Calculations on Be at the Ga position neighboring F at the N position (BeGa–FN) in wurtzite GaN (space group P6₃mc, #186) (total magnetization (μB): 1 for q = 0, 0 for q = -1) with HISS (remark: one charge is never the lowest (negative U); this method missed its lab check) yield an acceptor ionization energy (0/-1) of 3.14 eV and a (0/-1) CTL below the CBM of 0.92 eV.
Calculations on Pd at the Ga position (PdGa) in zinc-blende GaP (space group F4̄3m, #216) (total magnetization (μB): 2 for q = +1, 3 for q = 0) with HSE06 (remark: the spin is unsure) yield a (+1/0) CTL above the VBM of 0.15 eV and a donor ionization energy (+1/0) of 2.11 eV.